Task: estimate the GGA-PBEsol result for tetragonal As2 Ba1 Co1 Fe1 in I-4m2.
Answer: density 7.048 g/cm³, mean distance to the nearest neighbour 2.504 Å, lattice constant a 3.860 Å, lattice constant c 12.71 Å and mean distance from the Fe site to its 4 nearest neighbours 2.294 Å

Task: estimate the GGA-PBE result for rhombohedral In2 P1 Sb1 in R3m (under biaxial strain of -1% in the (0001) plane).
Answer: density of states within about 0.2 eV of the Fermi level 0.059 states/eV per atom, energy relative to the unstrained cell 1.864 meV/atom and mean in-plane stress, positive in tension -0.972 GPa

Task: estimate the TPSS result for BaSc2Zr in P-6m2 (on the lattice of BaY2Zr) (remark: doubtful).
Answer: mean Fermi velocity 2.013 10⁵ m/s

Q: What does GGA-PBE give for hexagonal BN (shear strain of +1.12% between the [11-20] and [1-100] directions)?
A: The electron effective mass is 0.52 m_e.